Calculated properties

r²SCAN+rVV10 predicts that a surface O atom (bonded to Si, and to Ta of the adsorbate; 0.1 Å above the adsorbate-free surface's top heavy atom) beside the adsorbed product of the step O-Ta(NMe2)4* + NH3 → O-Ta(NH2)(NMe2)3* + HNMe2 (earlier: Ta(NMe2)5 binds at O-H and loses NMe2 as HNMe2) on α-cristobalite SiO2(101) slab with single (Q3) silanols at a coverage of 4.9 nm⁻² (0.61 nm⁻² coverage) (remark: the product may have lower forms) has an O-Si bond distance of 1.59 Å and a bond length between surface O and adsorbate Ta of 1.98 Å.